Formula; Symmetry; Theory; Interband ε2 (0.5 eV); Interband ε2 (0.75 eV); Interband ε2 (1 eV); Interband ε2 (1.25 eV); Interband ε2 (1.5 eV); Interband ε2 (2 eV)
hexagonal SrLaZn4; P6/mmm; DFT-r2SCAN; 43; 42; 32; 21; 17; 15